HCdOCl [P63mc] / DFT-LDA (remark: doubtful: it includes the strain energy of another functional's geometry) / E_f -1.3 eV/atom; vs lab value: formation enthalpy -119 kcal/mol (298 K)
MgInAl2Si2 [Pmn2_1, #31], Sb atom occupying a Si lattice site (next to 4 Al, 2 In and 3 Mg), on 1 of 8 sublattice sites / DFT-LDA / substitution energy 0.1 eV
ScInN2 [Pmm2, #25], neutral vacant N site (site 2 of 6), relative to the pure elements, supercell of 24 atoms / r²SCAN / E_form 3.5 eV
rhombohedral perovskite BiAlO3(11-20) surface, film 8.1 angstroms in thickness / GGA-PBE / electron affinity χ 2.4 eV
Au4NI(100) surface [I-4m2, #119], film 14.4 angstroms in thickness / r²SCAN / density of electronic states g(E) within roughly 0.2 eV on either side of the Fermi level 0.105 states/eV per atom
Ga2TeSe [R3m, #160] / PET-MAD-S 1.6+D3(BJ) (machine-learned potential) / E_f -0.5 eV/atom
FeCoAl2 [Fm-3m, #225] / EAM (force field) / atomic volume 13 A^3/atom
InWO3 [Pm-3m, #221] / r²SCAN / atomic volume 13 A^3/atom
rock-salt CsCl [Fm-3m], (001) surface, 7.1 Å film / r²SCAN / VBM depth below vacuum 6.0 eV; vs lab value: CsCl (Pm-3m): ionisation energy 7.71 eV (photoelectric threshold)
InGaSeTe [R3m] / DFT-LDA / K0 28 GPa
TiSi2O6 [C222] / GGA-PBE / E_f -2.9 eV/atom
Al4As3Sb [Pm, #6] / GGA-PBE / atomic volume 25 A^3/atom
InGaN2(010) surface [Pmc2_1, #26], film 5.9 angstroms in thickness / GGA-PBE / mean nearest-neighbour distance 1.976 Å / slab thickness d between the centres of the outermost atoms 3.793 Å / minimum atomic pair distance r_min 1.937 Å
Ti4NbN5 [R-3m, #166] / SevenNet-0 (machine-learned potential) / K0 277 GPa
Ta2NbC3 [P-3m1, #164], neutral vacant Nb site, relative to the pure elements, supercell of 24 atoms / r²SCAN+SOC (remark: doubtful: it includes the strain energy of another functional's geometry) / E_form 4.2 eV
RuPdZnPb(110) surface [P4mm, #99], film 11.4 angstroms in thickness / r²SCAN+SOC / density of electronic states g(E) within roughly 0.2 eV on either side of the Fermi level 0.533 states/eV per atom
TaMoS2Te2 [P-6m2, #187], Sb atom occupying a Mo lattice site, on 1 of 4 sublattice sites / GGA-PBEsol (remark: doubtful: it includes the strain energy of another functional's geometry) / substitution energy 3.4 eV
natrotantite (Na2Ta4O11), Li atom occupying a Na lattice site, on 1 of 4 sublattice sites / GGA-PBEsol / substitution energy 0.0 eV
ScAlN2(11-20) surface [P3m1, #156], film 10.0 angstroms in thickness / r²SCAN+rVV10 / electron affinity χ 1.9 eV
GaAl2(100) surface [C2/m, #12], film 21.0 angstroms in thickness / PET-OMAD-S (machine-learned potential) / surface formation energy 0.7 J/m^2
In2PSb(11-20) surface [R3m, #160], film 6.6 angstroms in thickness / GGA-PBE (remark: doubtful: it includes the strain energy of another functional's geometry) / surface formation energy 0.4 J/m^2
Sb4Se3S3 [P2/m, #10], two-dimensional (2D) nanosheet, 2L / r²SCAN+rVV10 / cleaving energy 0.3 J/m^2
GeSb2Te4 [R3m] / HSE / calculated band gap 0.4 eV
Y3ScIn4Al4N12 [P3m1, #156] / GGA-PBEsol / atomic volume 11 A^3/atom
NbAs(110) surface [I4_1md, #109], film 4.8 angstroms in thickness / GGA-PBE / electron work function 4.6 eV
W2Mo2Ge3Si5 [Amm2, #38], Sn atom occupying a W lattice site (next to 3 Ge and 7 Si), doped with 16.7% tin / r²SCAN / density of electronic states g(E) within roughly 0.4 eV on either side of the Fermi level 0.260 states/eV per atom
TiMoN2 [P63/mmc], (11-20) surface, 5.7 Å film / GGA-PBE / electron work function 3.5 eV
PdNiSi2(010) surface [Pmmn, #59], film 6.6 angstroms in thickness / r²SCAN / density of electronic states g(E) within roughly 0.2 eV on either side of the Fermi level 0.291 states/eV per atom
LiFeSSe [P3m1] / DFT-LDA / E_f -0.6 eV/atom
CuBi2 [I4/mcm] / DFT-LDA / density of electronic states g(E) within roughly 0.2 eV on either side of the Fermi level 0.516 states/eV per atom
CdHgTe2 [R3m, #160], Sb atom occupying a Te lattice site (next to 3 Cd and 1 Hg), on 1 of 14 sublattice sites / GGA-PBE (remark: doubtful) / total magnetization of the cell 0.186 μ_B / max. atomic spin moment ms 0.021 μ_B
Ga4PbSi [R3m, #160], Mg atom occupying a Pb lattice site, on 1 of 4 sublattice sites / GGA-PBEsol / a-axis length 3.855 Å / cell length c 28.64 Å / average bond length at the dopant site (7 nearest neighbors) 2.892 Å / per-atom volume change ΔV/V0 -1.367 %